First-principles data

W₂GeP (P4mm) by GGA-PBEsol => bulk modulus 233 GPa
ZrAg₃NaTe₄ (P4̄3m) by HSE06 => bulk modulus 26 GPa
IrZrP (F4̄3m) by GGA-PBEsol => bulk modulus 185 GPa
hcp Au by r²SCAN => bulk modulus 153 GPa; vs measured: Au (fcc, Fm-3m): bulk modulus 180 GPa